DFT results

barium calcium yttrium oxide (BaCa2Y6O12) in P-6, #174
functional: r²SCAN
r2SCAN-BTE phonon thermal conductivity at 300 K, maximised over all directions: 5.52 W m⁻¹ K⁻¹

cadmium indium aluminum oxide (Cd3InAlO6) in R3m, #160
functional: r²SCAN
r2SCAN-BTE phonon thermal conductivity at 300 K, maximised over all directions: 8.48 W m⁻¹ K⁻¹

calcium beryllium arsenide (CaBe2As2) in P-3m1, #164
functional: r²SCAN
r2SCAN-BTE phonon thermal conductivity at 300 K, maximised over all directions: 30.90 W m⁻¹ K⁻¹

Cu2CdGeTe2S2 in C2, #5
functional: r2SCAN+rVV10
r2SCAN-BTE phonon thermal conductivity at 300 K, maximised over all directions: 4.25 W m⁻¹ K⁻¹

tetragonal BiOI
functional: r2SCAN+rVV10
r2SCAN-BTE phonon thermal conductivity at 300 K, maximised over all directions: 3.71 W m⁻¹ K⁻¹

TlSbP2S6 in P21, #4
functional: r2SCAN+rVV10
r2SCAN-BTE phonon thermal conductivity at 300 K, maximised over all directions: 0.70 W m⁻¹ K⁻¹

CdZn4Se4S in I-4, temperature: 300
functional: r²SCAN
r2SCAN-BTE phonon thermal conductivity at 300 K, maximised over all directions: 7.88 W m⁻¹ K⁻¹
isotopically pure average lattice thermal conductivity at 300 K (r2SCAN, BTE): 7.88 W m⁻¹ K⁻¹
proportion of heat-carrying phonon scattering due to four-phonon interactions in an r2SCAN BTE calculation at 300 K: 11.9 %
phonon mean free path at 50% cumulative lattice thermal conductivity at 300 K (BTE, r2SCAN): 198.6 nm
lattice thermal conductivity along the a axis at 300 K from the Boltzmann transport equation with r2SCAN: 7.88 W m⁻¹ K⁻¹
phonon thermal conductivity along b at 300 K from r²SCAN Boltzmann transport calculations: 7.88 W m⁻¹ K⁻¹

copper mercury indium telluride (CuHgInTe3) in C2221, #20, temperature: 300
functional: r²SCAN
remark: without scattering by electrons
r2SCAN-BTE phonon thermal conductivity at 300 K, maximised over all directions: 1.85 W m⁻¹ K⁻¹
isotopically pure average lattice thermal conductivity at 300 K (r2SCAN, BTE): 1.55 W m⁻¹ K⁻¹
lattice thermal conductivity along the a axis at 300 K from the Boltzmann transport equation with r2SCAN: 1.05 W m⁻¹ K⁻¹
phonon thermal conductivity along b at 300 K from r²SCAN Boltzmann transport calculations: 1.74 W m⁻¹ K⁻¹
c-axis κ_lat at 300 K from first-principles Boltzmann transport (r²SCAN): 1.85 W m⁻¹ K⁻¹

platinum tin sulfide (PtSnS) in Pca21, #29
functional: r²SCAN
r2SCAN-BTE phonon thermal conductivity at 300 K, maximised over all directions: 14.98 W m⁻¹ K⁻¹

Sr3Al2O6 in I4/mmm
functional: r²SCAN
r2SCAN-BTE phonon thermal conductivity at 300 K, maximised over all directions: 10.19 W m⁻¹ K⁻¹

Li2ZnGeTe4 in I-4
functional: r2SCAN+rVV10
r2SCAN-BTE phonon thermal conductivity at 300 K, maximised over all directions: 4.36 W m⁻¹ K⁻¹

hafnium titanium oxide (Hf2TiO6) in P42/mnm, #136
functional: r²SCAN
r2SCAN-BTE phonon thermal conductivity at 300 K, maximised over all directions: 8.28 W m⁻¹ K⁻¹